compound, symmetry, functional, remark, result
Pnma CaTiO3(100) on Cmcm CaPtO3(110), -, r²SCAN+rVV10 with HSE06 band edges, -, valence offset (film less substrate) -1.09 eV; conduction offset (film less substrate) -0.275 eV
film of P6_3/mmc InGaO3 (11-20) on Imma Zn2SnO4 (001) [spinel (100)], -, r²SCAN+rVV10, -, work of separation 1.86 J/m²; shortest distance across 2.01 Å; interface dipole -0.330 eV
bilayer V2NiSe4, -, r²SCAN+rVV10, -, gap between the layers' outermost nuclei 3.04 Å
Fm-3m CaF2(111) on Pnma GeSe(100), -, r²SCAN+rVV10, -, work of separation 0.274 J/m²; shortest distance across 2.80 Å; interface dipole -0.250 eV
Fm-3m NaF (100)/Pnma Ca3AsN (100) heterostructure, -, r²SCAN+rVV10 with HSE06 band edges, -, valence offset (film less substrate) -6.92 eV; conduction offset (film less substrate) 0.282 eV
"film of P6_3/mmc Ru (10-11) on Fd-3m C (100), fit 4", -, r²SCAN+rVV10, -, shortest distance across 1.95 Å; interface dipole -0.567 eV
"film of P6_3mc BeO (11-20) on Pnma BeAl2O4 (010), fit 2", -, r²SCAN+rVV10, -, work of separation 1.60 J/m²; shortest distance across 1.57 Å; interface dipole 0.00654 eV
Fd-3m MgAl2O4(110) on P42/mnm CoF2(100), -, r²SCAN+rVV10, -, work of separation 1.51 J/m²; shortest distance across 1.88 Å; interface dipole 0.869 eV
P63/mmc Be(0001) on 4H SiC(10-10), -, r²SCAN+rVV10, -, shortest distance across 1.84 Å; interface dipole 0.710 eV
film of Fd-3m LaPt2 (111) on R-3m B6O (0001), -, r²SCAN+rVV10, -, shortest distance across 2.38 Å; interface dipole -1.19 eV
"Fm-3m SrSe (100)/F-43m ZrCoBi (110) heterostructure, fit 2", -, r²SCAN+rVV10 with HSE06 band edges, -, valence offset (film less substrate) -1.81 eV; conduction offset (film less substrate) -0.170 eV
film of P6_3mc AlN (10-10) on I-42d CuAlS2 (101), -, r²SCAN+rVV10, -, shortest distance across 1.88 Å
AlTaO4, P2/c, r²SCAN, -, formation energy -3.20 eV per atom
PtSe2 on MoSTe, -, r²SCAN+rVV10, -, binding energy 16.7 meV/Å²; spacing 3.70 Å; interface dipole 0.241 eV
film of Im-3m W (100) on P-6m2 WC (10-10), -, r²SCAN+rVV10, -, work of separation 5.87 J/m²; shortest distance across 2.03 Å; contact potential -1.08 eV
Fm-3m NaI(110) on I-42d CuGaS2(110), -, r²SCAN+rVV10 with HSE06 band edges, -, valence offset (film less substrate) -1.35 eV; conduction offset (film less substrate) 0.931 eV
"film of Pnnm PtGe2 (101) on Fd-3m C (110), fit 2", -, r²SCAN+rVV10, -, shortest distance across 1.98 Å
Pm-3m NbIr3(110) on I-42d CuAlS2(101), -, r²SCAN+rVV10, -, shortest distance across 2.26 Å; interface dipole 0.00874 eV
I-42d CuAlS2 (110)/P-4m2 Si3Ge (112) [diamond structure (110)] heterostructure, -, r²SCAN+rVV10 with HSE06 band edges, -, valence offset (film less substrate) -1.47 eV; conduction offset (film less substrate) 0.839 eV
Cmcm CaAg (010)/Pmc2_1 AlGaN2 (110) [wurtzite (10-10)], -, r²SCAN+rVV10 with HSE06 band edges, this method failed a lab check: a barrier's change between two metals on one substrate, electron barrier 1.64 eV; hole barrier 2.75 eV
F-43m SiC (100)/Pnna GeAsSe (001) heterostructure, -, r²SCAN+rVV10 with HSE06 band edges, -, valence offset (film less substrate) -1.46 eV; conduction offset (film less substrate) -1.52 eV
Pd on ZnTe(001), -, r²SCAN, -, interface energy -0.0909 J/m²
film of Fm-3m Mg2Ge (111) on P6_3/mmc K3P (10-10), -, r²SCAN+rVV10, -, work of separation 0.516 J/m²; shortest distance across 2.46 Å; interface dipole 0.966 eV
"film of Im-3m Mo (110) on P-6m2 WC (11-20), fit 4", -, r²SCAN+rVV10, -, work of separation 5.31 J/m²; shortest distance across 2.06 Å; contact potential -0.143 eV
InGaN (In fraction 0.375)/InGaN (In fraction 0.1875) interface on In0.375Ga0.625N(0001), -, HSE06 + SOC, -, electron barrier from the first layer into the second 0.313 eV; calculated first layer's gap 1.87 eV; calculated second layer's gap 2.29 eV
Zr2W3Si, P4_332, r²SCAN, -, formation energy -0.26 eV per atom
film of Pnma CaSnO3 (100) on Pnma GdScO3 (100), -, r²SCAN+rVV10, -, work of separation 3.38 J/m²; shortest distance across 2.07 Å; interface dipole 0.497 eV
ZrTi2W2AlC4, P6_3/mmc, r²SCAN, -, net magnetic moment 0.00 μB per atom
film of P2_1/c La2SiO5 (010) on P6_3/mmc MoS2 (0001), -, r²SCAN+rVV10, -, work of separation 0.350 J/m²; shortest distance across 2.60 Å; interface dipole -0.201 eV
Fm-3m CaSe(100) on Fd-3m Ge(100), -, r²SCAN+rVV10 with HSE06 band edges, -, valence offset (film less substrate) -1.80 eV; conduction offset (film less substrate) 0.377 eV
Hf5AlSn3, P6_3/mcm, r²SCAN, -, formation energy -0.46 eV per atom
P63/mmc Sr(0001) on R-3m NaRhO2(10-14), -, r²SCAN+rVV10 with HSE06 band edges, this method failed a lab check: a barrier's change between two metals on one substrate, electron barrier 2.11 eV; hole barrier 1.14 eV